First-principles data

yavapaiite-type BaZr(PO4)2, electrons as charge carriers / HSE06 + spin-orbit coupling / thermopower at 900 K for a doping level of 1e+18 cm⁻³: -768 μV/K / thermopower at 900 K for a doping level of 1e+19 cm⁻³: -570 μV/K / thermopower at 900 K for a doping level of 1e+20 cm⁻³: -371 μV/K / thermopower at 900 K for a doping level of 1e+21 cm⁻³: -169 μV/K
LaMgB3O7 (Cmme, orthorhombic), electrons as charge carriers / r²SCAN + spin-orbit coupling / thermopower at 900 K for a doping level of 1e+18 cm⁻³: -798 μV/K / thermopower at 900 K for a doping level of 1e+19 cm⁻³: -600 μV/K / thermopower at 900 K for a doping level of 1e+20 cm⁻³: -402 μV/K / thermopower at 900 K for a doping level of 1e+21 cm⁻³: -201 μV/K
strontium tin oxide (Sr2Sn3O8) (C2/m, monoclinic), electrons as charge carriers / r²SCAN + spin-orbit coupling / thermopower at 900 K for a doping level of 1e+18 cm⁻³: -510 μV/K / thermopower at 900 K for a doping level of 1e+19 cm⁻³: -314 μV/K / thermopower at 900 K for a doping level of 1e+20 cm⁻³: -137 μV/K
weberite-type La3NbO7 (Pnma, orthorhombic), holes / HSE06 + spin-orbit coupling / thermopower at 900 K for a doping level of 1e+18 cm⁻³: 758 μV/K / thermopower at 900 K for a doping level of 1e+19 cm⁻³: 560 μV/K / thermopower at 900 K for a doping level of 1e+20 cm⁻³: 362 μV/K / thermopower at 900 K for a doping level of 1e+21 cm⁻³: 167 μV/K
double perovskite Cs2NaSmCl6, holes / r²SCAN + spin-orbit coupling / thermopower at 900 K for a doping level of 1e+18 cm⁻³: 836 μV/K / thermopower at 900 K for a doping level of 1e+19 cm⁻³: 638 μV/K / thermopower at 900 K for a doping level of 1e+20 cm⁻³: 440 μV/K / thermopower at 900 K for a doping level of 1e+21 cm⁻³: 242 μV/K
Ba3Te4O11 (P-1, triclinic), electrons as charge carriers / r²SCAN + spin-orbit coupling / thermopower at 900 K for a doping level of 1e+18 cm⁻³: -704 μV/K / thermopower at 900 K for a doping level of 1e+19 cm⁻³: -506 μV/K / thermopower at 900 K for a doping level of 1e+20 cm⁻³: -307 μV/K / thermopower at 900 K for a doping level of 1e+21 cm⁻³: -105 μV/K
NbV3O10 (P-4m2), holes / r²SCAN + spin-orbit coupling / thermopower at 900 K for a doping level of 1e+18 cm⁻³: 741 μV/K / thermopower at 900 K for a doping level of 1e+19 cm⁻³: 548 μV/K / thermopower at 900 K for a doping level of 1e+20 cm⁻³: 351 μV/K / thermopower at 900 K for a doping level of 1e+21 cm⁻³: 165 μV/K
CaGe(PO4)2 (C2/c, monoclinic), holes / HSE06 + spin-orbit coupling / thermopower at 900 K for a doping level of 1e+18 cm⁻³: 766 μV/K / thermopower at 900 K for a doping level of 1e+19 cm⁻³: 568 μV/K / thermopower at 900 K for a doping level of 1e+20 cm⁻³: 371 μV/K / thermopower at 900 K for a doping level of 1e+21 cm⁻³: 183 μV/K
holmium oxysulfide (P-3m1, trigonal), electrons as charge carriers / HSE06 / thermopower at 900 K for a doping level of 1e+18 cm⁻³: -659 μV/K / thermopower at 900 K for a doping level of 1e+19 cm⁻³: -461 μV/K / thermopower at 900 K for a doping level of 1e+20 cm⁻³: -269 μV/K / thermopower at 900 K for a doping level of 1e+21 cm⁻³: -114 μV/K
Ag2InBSe4 (I-4, tetragonal), electrons as charge carriers / r²SCAN + spin-orbit coupling / thermopower at 900 K for a doping level of 1e+18 cm⁻³: -367 μV/K / thermopower at 900 K for a doping level of 1e+19 cm⁻³: -189 μV/K / thermopower at 900 K for a doping level of 1e+20 cm⁻³: -68 μV/K
pyrite-type zinc disulfide, electrons as charge carriers / r²SCAN + spin-orbit coupling / thermopower at 900 K for a doping level of 1e+18 cm⁻³: -748 μV/K / thermopower at 900 K for a doping level of 1e+19 cm⁻³: -550 μV/K / thermopower at 900 K for a doping level of 1e+20 cm⁻³: -353 μV/K / thermopower at 900 K for a doping level of 1e+21 cm⁻³: -166 μV/K
barium calcium zinc antimonide (BaCaZnSb2) (Cmc2_1, orthorhombic), electrons as charge carriers / r²SCAN + spin-orbit coupling (remark: The undoped crystal's own electrons and holes change the coefficient by 10 μV/K or more up to 10¹⁸ per cm³ at 300 K, up to 10¹⁹ at 600 K and up to 10¹⁹ at 900 K, and the second set's often at heavier doping and lower temperature too. Those values hang on the gap, and on giving electrons and holes the same relaxation time. r2SCAN usually makes a gap too narrow. HSE06 gives these bands a gap of 0.36 eV) / thermopower at 900 K for a doping level of 1e+18 cm⁻³: -48 μV/K / thermopower at 900 K for a doping level of 1e+19 cm⁻³: -138 μV/K / thermopower at 900 K for a doping level of 1e+20 cm⁻³: -150 μV/K